Cr3Se2S2 (space group C2/m) by r²SCAN → EFG tensor eigenvalue Vzz for Se -5.65 ×10²¹ V/m², electric field gradient asymmetry η at the selenium nucleus 0.27, EFG tensor eigenvalue Vzz for S 2.23 ×10²¹ V/m², electric field gradient asymmetry η at the sulfur nucleus 0.14, abs(CQ) for S 3.74 MHz, highest NQR transition frequency for S 1.88 MHz
La2AgGa7 (space group P-4m2) by r²SCAN → EFG tensor eigenvalue Vzz for La -4.09 ×10²¹ V/m², electric field gradient asymmetry η at the lanthanum nucleus 0.90, abs(CQ) for La 20.4 MHz, highest NQR transition frequency for La 3.99 MHz, EFG tensor eigenvalue Vzz for Ag -7.32 ×10²¹ V/m², electric field gradient asymmetry η at the silver nucleus 0.00
BiCd4O(BO3)3 (space group Cm) by r²SCAN → EFG tensor eigenvalue Vzz for Bi -17.0 ×10²¹ V/m², electric field gradient asymmetry η at the bismuth nucleus 0.94, abs(CQ) for Bi 173 MHz, highest NQR transition frequency for Bi 26.6 MHz
mcconnellite (CuCrO2) by r²SCAN+U → EFG tensor eigenvalue Vzz for Cu -7.98 ×10²¹ V/m², electric field gradient asymmetry η at the copper nucleus 0.00, abs(CQ) for Cu 42.4 MHz, highest NQR transition frequency for Cu 21.2 MHz, EFG tensor eigenvalue Vzz for Cr 1.48 ×10²¹ V/m², electric field gradient asymmetry η at the chromium nucleus 0.32
AgInSn (space group Ima2) by r²SCAN → EFG tensor eigenvalue Vzz for Sn -3.88 ×10²¹ V/m², electric field gradient asymmetry η at the tin nucleus 0.84
La3AuAl3Ge2 (space group P-62m) by r²SCAN → EFG tensor eigenvalue Vzz for La 5.17 ×10²¹ V/m², electric field gradient asymmetry η at the lanthanum nucleus 0.02, abs(CQ) for La 25.8 MHz, highest NQR transition frequency for La 5.52 MHz, EFG tensor eigenvalue Vzz for Al 1.02 ×10²¹ V/m², electric field gradient asymmetry η at the aluminum nucleus 0.60
Y4Ni2Ga5 (space group P2/m) by r²SCAN → EFG tensor eigenvalue Vzz for Ni 7.34 ×10²¹ V/m², electric field gradient asymmetry η at the nickel nucleus 0.27, abs(CQ) for Ni 28.7 MHz, highest NQR transition frequency for Ni 14.5 MHz
Sc4GeAsS2 (space group P2/m) by r²SCAN → EFG tensor eigenvalue Vzz for Ge 0.70 ×10²¹ V/m², electric field gradient asymmetry η at the germanium nucleus 0.85, abs(CQ) for Ge 3.30 MHz, highest NQR transition frequency for Ge 0.517 MHz, EFG tensor eigenvalue Vzz for As 0.55 ×10²¹ V/m², electric field gradient asymmetry η at the arsenic nucleus 0.04